DFT results

r2SCAN+U run on Ca4Mn3O3(BO3)3(CO3) in P63 finished: C–O nearest-neighbor distance = 1.29 Å, B–O nearest-neighbor distance = 1.38 Å, Mn–O nearest-neighbor distance = 1.88 Å, Ca–O nearest-neighbor distance = 2.33 Å
DFT-r2SCAN run on Mg₂Ni₃P in R-3m, rhombohedral finished: Ni–P nearest-neighbor distance = 2.29 Å, Mg–Ni nearest-neighbor distance = 2.65 Å
DFT-r2SCAN run on Nb₅O₁₇Sr₅ in Pnnm, orthorhombic finished: Nb–O nearest-neighbor distance = 1.83 Å, Sr–O nearest-neighbor distance = 2.46 Å
DFT-r2SCAN run on CuO₅Ti₂ in C2/c, monoclinic finished: Ti–O nearest-neighbor distance = 1.79 Å, Cu–O nearest-neighbor distance = 1.98 Å
DFT-r2SCAN run on SrCu2(BO3)2 in I-42m finished: B–O nearest-neighbor distance = 1.36 Å, Cu–O nearest-neighbor distance = 1.92 Å, Sr–O nearest-neighbor distance = 2.61 Å
r2SCAN+rVV10 run on CsAuSe3 in C2/c finished: shortest Se–Se bond length = 2.40 Å, Au–Se nearest-neighbor distance = 2.42 Å, Cs–Se nearest-neighbor distance = 3.54 Å
r2SCAN+rVV10 run on ordered GeSe₀.₅S₁.₅ in Cm, monoclinic finished: Ge–S nearest-neighbor distance = 2.23 Å, Ge–Se nearest-neighbor distance = 2.36 Å
DFT-r2SCAN run on Ba₂In₂O₅ in C2/c, monoclinic finished: In–O nearest-neighbor distance = 2.08 Å, Ba–O nearest-neighbor distance = 2.65 Å